Calculated properties

At the DFT-PBEsol level, ordered Ba₀.₅Ca₀.₅Se (P4/mmm, No. 123) shows an average volume per atom of 30.9 Å3/atom.
At the DFT (LDA) level, Ca2AlNbO6 (I4/m) shows an electron effective mass m* of 1.36 m0.